Simulation summary

Formula & Space group & Method & Remark & Mixing energy relative to Rb$_{2}$TeBr$_{4}$I$_{2}$ and Rb$_{2}$TeCl$_{4}$I$_{2}$ in the I4/m structure [meV/atom] \\
\hline
Rb$_{2}$TeBrCl$_{3}$I$_{2}$ & Cm & AM05 & doubtful: it includes the strain energy of another functional's geometry & 1.174 \\
Rb2TeBr3ClI2 & Cm & LAK & doubtful: it includes the strain energy of another functional's geometry & 2.111 \\